Calculated properties

Task: estimate the LAK on r²SCAN geometries result for an O atom (bonded to 2 In and 1 Ga at 1.83 to 2.14 Å) in amorphous InGaZnO4 of low density (4.75 g/cm³) (defect-free, quenched sample 6) (remark: such values missed their lab check; a learned potential made the glass).
Answer: nuclear quadrupole coupling constant C_Q of ¹⁷O 5.12 MHz